Formula; Symmetry; Method; Result
ordered Ba₀.₇₅Sr₀.₂₅Si₂; R32; rSCAN; theoretical energy of the lowest unoccupied state relative to the highest occupied state 0.169 eV
ordered Sc₀.₇₅Al₀.₂₅N; R3̄m; PBEsol; theoretical energy of the lowest unoccupied state relative to the highest occupied state 0.115 eV
Ga3Al2InN3P3; P31m; LDA; theoretical energy of the lowest unoccupied state relative to the highest occupied state 0.000 eV
α-NaFeO2-type SrHfN2; R-3m; PBEsol; "theoretical energy of the lowest unoccupied state relative to the highest occupied state 0.169 eV; theoretical largest Eg near the Fermi energy 0.229 eV"